We ran transition-state theory on r2SCAN+rVV10 on the reaction MoO2Cl2 → MoO2Cl* + Cl* on amorphous HfO2 with 6.7 F per nm² (1.19 nm² cell, gas at 10 Pa) (remark: this method missed its lab check on sticking probabilities; includes a rearrangement of the surface; one patch of a glass that a learned potential made; the product can fall back, so it assumes a further step that takes 1 s; the slab has a lower form; with estimated vibrations) and found that its log₁₀ of the net reaction rate per surface site (s⁻¹) at 150 °C, side reactions ignored is -2.7, its log₁₀ of the net reaction rate per surface site (s⁻¹) at 250 °C, side reactions ignored is -0.2, its log₁₀ of the net reaction rate per surface site (s⁻¹) at 350 °C, side reactions ignored is -0.7 and its log₁₀ of the net reaction rate per surface site (s⁻¹) at 450 °C, side reactions ignored is -2.3.
When the reaction Si(NCO)4 → Si(NCO)3* + NCO* at a full inhibitor layer of butanethiol (bound by BuSH → C4H9S* + ½ H2; 6.1 per nm²) on bare Cu(111) (1.48 nm² cell, gas at 10 Pa) is calculated with transition-state theory on r2SCAN+rVV10 (remark: not checked against measurements; from a constrained structure, not a true saddle; includes a rearrangement of the surface; the final products' energy is unknown; the inhibitors move aside, over an unknown barrier; with estimated vibrations), the log₁₀ of the net reaction rate per surface site (s⁻¹) at 150 °C, side reactions ignored is -66.6, the log₁₀ of the net reaction rate per surface site (s⁻¹) at 250 °C, side reactions ignored is -54.3 and the log₁₀ of the net reaction rate per surface site (s⁻¹) at 350 °C, side reactions ignored is -45.9.
When the reaction [C4H9S]* + MoCl5 → Cl* + [C4H9S]MoCl4 at a full inhibitor layer of butanethiol (bound by BuSH → C4H9S* + ½ H2; 6.1 per nm²), less one molecule per cell, on clean tungsten (110) surface (1.48 nm² supercell, gas pressure 10 Pa) is calculated with transition-state theory on optB88-vdW//r2SCAN+rVV10 (remark: not checked against measurements; from a constrained structure, not a true saddle; the adsorbed precursor is ionized, so this holds only at about one per cell; the reference layer relaxed to a lower form; the top may be a constrained point on the way into the layer; with estimated vibrations), the log₁₀ of the net reaction rate per surface site (s⁻¹) at 250 °C, side reactions ignored is -0.6, the log₁₀ of the net reaction rate per surface site (s⁻¹) at 400 °C, side reactions ignored is 3.2 and the log₁₀ of the net reaction rate per surface site (s⁻¹) at 550 °C, side reactions ignored is 3.6.
When the reaction Mo(CO)6 → Mo(CO)5* + CO* at a full inhibitor layer of butanethiol (bound by BuSH → C4H9S* + ½ H2; 5.6 per nm²), less one molecule per cell, on bare TiN(100) (1.78 nm² cell, gas at 10 Pa) is calculated with transition-state theory on rev-vdW-DF2//r2SCAN+rVV10 (remark: not checked against measurements; a structure isn't fully relaxed; from a constrained structure, not a true saddle; other bonds change too; the product can fall back, so it assumes a further step that takes 1 s; the reference layer relaxed to a lower form; with estimated vibrations), the log₁₀ of the net reaction rate per surface site (s⁻¹) at 150 °C, side reactions ignored is -32.7, the log₁₀ of the net reaction rate per surface site (s⁻¹) at 250 °C, side reactions ignored is -29.2 and the log₁₀ of the net reaction rate per surface site (s⁻¹) at 350 °C, side reactions ignored is -27.1.
We ran transition-state theory on r2SCAN+rVV10 on the reaction Ru(PhEt)(Et-chd) → Ru(PhEt)* + Et-chd (Ru(PhEt)(Et-chd) = (1-ethyl-1,4-cyclohexadiene)(ethylbenzene)ruthenium) on amorphous Al$_2$O$_3$ slab terminated by 7.2 F per nm² (1.11 nm² supercell, gas pressure 10 Pa) (remark: this method missed its lab check on sticking probabilities; a higher saddle may lie on the way; a lower path may exist; crowded by its periodic images; one patch of a glass that a learned potential made; the saddle may be that of another motion; the slab has a lower form) and found that its log₁₀ of the net reaction rate per surface site (s⁻¹) at 150 °C, side reactions ignored is -12.3, its log₁₀ of the net reaction rate per surface site (s⁻¹) at 250 °C, side reactions ignored is -8.9, its log₁₀ of the net reaction rate per surface site (s⁻¹) at 350 °C, side reactions ignored is -7.3 and its log₁₀ of the net reaction rate per surface site (s⁻¹) at 450 °C, side reactions ignored is -6.2.
When the reaction Ta(NtBu)(NMe2)3 → C10H26N4Ta* + H* (by C-H scission; Ta(NtBu)(NMe2)3 = (tert-butylimido)tris(dimethylamido)tantalum) at a full inhibitor layer of butanethiol (bound by BuSH → C4H9S* + ½ H2; 5.9 per nm²) on clean molybdenum (110) surface (1.54 nm² supercell, gas pressure 10 Pa) is calculated with transition-state theory on r2SCAN+rVV10 (remark: not checked against measurements; from a constrained structure, not a true saddle; the final products' energy is unknown; the inhibitors move aside, over an unknown barrier; with estimated vibrations), the log₁₀ of the net reaction rate per surface site (s⁻¹) at 150 °C, side reactions ignored is -75.1, the log₁₀ of the net reaction rate per surface site (s⁻¹) at 250 °C, side reactions ignored is -61.9 and the log₁₀ of the net reaction rate per surface site (s⁻¹) at 350 °C, side reactions ignored is -53.0.
When the reaction O-H* + Hf(NEtMe)4 → O-Hf(NEtMe)3* + HNEtMe (Hf(NEtMe)4 = tetrakis(ethylmethylamido)hafnium) on α-cristobalite SiO$_2$(101) surface with a single-silanol density of 4.9 nm⁻² (1.63 nm² supercell, gas pressure 10 Pa) is calculated with transition-state theory on rev-vdW-DF2//r2SCAN+rVV10 (remark: this method missed its lab check on sticking probabilities; an upper limit; no saddle was found), the log₁₀ of the net reaction rate per surface site (s⁻¹) at 150 °C, side reactions ignored is 4.1, the log₁₀ of the net reaction rate per surface site (s⁻¹) at 250 °C, side reactions ignored is 4.1, the log₁₀ of the net reaction rate per surface site (s⁻¹) at 350 °C, side reactions ignored is 4.0 and the log₁₀ of the net reaction rate per surface site (s⁻¹) at 450 °C, side reactions ignored is 4.0.
When the reaction Hf(NMe2)4 → C8H23HfN4* + H* (by C-H scission; Hf(NMe2)4 = tetrakis(dimethylamido)hafnium) at a full inhibitor layer of 1,3-diisopropylimidazol-2-ylidene (bound by IiPr → C9H15N2* + ½ H2; 1.9 per nm²) on clean ruthenium (0001) surface (1.57 nm² supercell, gas pressure 10 Pa) is calculated with transition-state theory on r2SCAN+rVV10 (remark: not checked against measurements; a product has no bond to the surface, and might desorb; assumes that the H is carried off; with estimated vibrations), the log₁₀ of the net reaction rate per surface site (s⁻¹) at 150 °C, side reactions ignored is -12.4, the log₁₀ of the net reaction rate per surface site (s⁻¹) at 250 °C, side reactions ignored is -11.3 and the log₁₀ of the net reaction rate per surface site (s⁻¹) at 350 °C, side reactions ignored is -10.5.